DFT results

LAK gives Cd3Be2Se3Te2 in R3m (at 4 GPa) a N(E) within ~0.2 eV of EF of 0.181 states/eV per atom.
PBEsol+DMFT predicts that Mn2CuCoSe4 in P-42m has a computed electronic band gap of 0.00 eV.